DFT results

C40 titanium disilicide [No. 180] | DFT-r2SCAN | phonon-limited resistivity at 300 K 14 μΩ cm; vs lab value: TiSi2 (C54, Fddd): resistivity 15 μΩ cm
Ti4MoIr3 [I4/mmm] | DFT-r2SCAN | phonon-limited resistivity at 300 K 33 μΩ cm
CrPdPt$_{2}$ [No. 123] | DFT-PBEsol | phonon-limited resistivity at 300 K 17 μΩ cm
Ni$_{2}$SbTe$_{2}$ [No. 194] | PBEsol + spin-orbit coupling | phonon-limited resistivity at 300 K 21 μΩ cm
B2 rhodium aluminide [No. 221] | DFT-r2SCAN | phonon-limited resistivity at 300 K 4 μΩ cm
La3MgNi8 [R3m] | DFT-r2SCAN | phonon-limited resistivity at 300 K 69 μΩ cm
PdPt$_{2}$Zn$_{3}$ [No. 123] | DFT-r2SCAN | phonon-limited resistivity at 300 K 4 μΩ cm
Ni$_{2}$TiAl [No. 225] | DFT-r2SCAN | phonon-limited resistivity at 300 K 42 μΩ cm